Calculated properties

| Crystal | Space group | Case | measured | Method | Remark | Result |
|---|---|---|---|---|---|---|
| Cu10In4Ga5AlS20 | I-4 | - | - | r2SCAN | - | energy of formation -0.7 eV per atom |
| BaMoO3F2 | No. 2 | - | - | G₀W₀@r²SCAN | - | computed excess of the least direct gap over the band gap by G0W0, before the exciton 0.10 eV |
| BiRhRuO6 | No. 14 | spin-restricted | - | r²SCAN+rVV10 | - | volume 12 Å³ per atom |
| Rb7Si2O7(NO3) | No. 146 | start: HSE06 | - | G₀W₀@HSE06 | - | least direct gap by G0W0 from HSE06 4.10 eV; excess of the least direct gap over the band gap by G0W0 from HSE06 0.00 eV |
| Sb2S | P-3m1 | - | - | r²SCAN+D4 | - | net moment 0.0 μB per atom |
| NaCaAlIrO6 | P4/n | - | - | r²SCANh | - | volume 10 Å³ per atom |
| NaY3Fe4Sn12 | No. 223 | (1 1 1) face | - | r2SCAN | - | surface energy 0.8 J/m² |
| YCoHfN3 | No. 12 | - | - | r²SCANh | - | volume 11 Å³ per atom |
| BaO | P4/nmm | - | BaO (Fm-3m): cohesive energy 983 kJ/mol (298 K, standard enthalpy of atomisation); BaO (rock salt, Fm-3m): density 6.001 g/cm³ (296 K, X-ray density) | r2SCAN | - | density 6.21 g/cm³; cohesive energy 5.09 eV/atom |
| ordered BaSn0.5Ge0.5O3 | No. 164 | - | - | r2SCAN | - | net moment 0.0 μB per atom |
| Ca2NiAg | No. 51 | - | - | r2SCAN | - | density 4.19 g/cm³; energy above competing phases 53 meV/atom; cohesive energy 3.08 eV/atom; states at Fermi level 0.64 per eV per atom |
| LaMnAlO4 | No. 1 | - | - | r²SCAN+U | - | density 5.96 g/cm³; energy above competing phases 57 meV/atom |
| Mo3C2H | P-62m | - | - | r2SCAN | - | largest atomic moment 0.29 μB; magnetisation 0.27 T; size of the spin polarisation at Fermi level 30 %; lead of parallel spins over the best other order 13 meV per magnetic atom |
| Sc2SnTe5 | No. 12 | - | - | r²SCAN+rVV10 | - | volume 31 Å³ per atom |
| Fe4GeO8 | No. 187 | - | - | r²SCAN+U | - | volume 19 Å³ per atom |
| Zn5N3 | No. 148 | - | - | r2SCAN | - | volume 12 Å³ per atom |
| Mo2Te3 | No. 15 | - | - | r²SCAN+rVV10 | - | volume 27 Å³ per atom |
| Mn2MoO6 | No. 2 | - | - | HSE06 | - | volume 14 Å³ per atom |
| Ga2TeF4 | No. 129 | - | - | r²SCAN+rVV10 | - | energy of formation -2.0 eV per atom |
| La2CuSiN4 | No. 2 | - | - | r2SCAN | - | largest atomic moment 0.12 μB; magnetisation 0.01 T; size of the spin polarisation at Fermi level 17 %; lead of parallel spins over the best other order 28 meV per magnetic atom |
| CoGa2O5 | No. 12 | - | - | r²SCAN+U | - | largest atomic moment 0.61 μB; magnetisation 0.00 T; lead of parallel spins over the best other order -14 meV per magnetic atom |
| TlCuFe2Se2S2 | No. 37 | - | - | r2SCAN | - | volume 25 Å³ per atom |
| rock-salt BaS | Fm-3m | - | - | diffusion Monte Carlo on cohesion (with LDA's fixed nodes, against r²SCAN+rVV10) | - | correction by diffusion Monte Carlo to the cohesive energy -0.28 eV per atom |
| CuGaO | No. 139 | - | - | r2SCAN | - | volume 14 Å³ per atom |
| Hf2Fe17 | No. 194 | - | - | r2SCAN | - | net moment 2.2 μB per atom |
| Lu2CoRu3 | No. 166 | - | - | r2SCAN | - | density 11.98 g/cm³; energy above competing phases 16 meV/atom; cohesive energy 5.72 eV/atom; states at Fermi level 0.65 per eV per atom |
| GdGaO2 | Pmc21 | - | - | r2SCAN | - | density 7.12 g/cm³; energy above competing phases 109 meV/atom; cohesive energy 5.82 eV/atom; states at Fermi level 0.07 per eV per atom |
| ZnGa2TiO6 | No. 8 | spin-restricted | - | r2SCAN | - | energy of formation -2.4 eV per atom |
| ordered Hf0.5Ti0.5C | No. 166 | - | - | r2SCAN | - | energy of formation -1.0 eV per atom |
| ordered Mg0.8Cd0.2S | No. 119 | - | - | HSE06 | - | computed least direct gap 3.74 eV |
| MoCrInC | P-6m2 | - | - | PBEsol | the magnetic order is undecided | net moment 0.0 μB per atom |
| Y4InN5 | No. 166 | - | - | r2SCAN | - | net moment 0.0 μB per atom |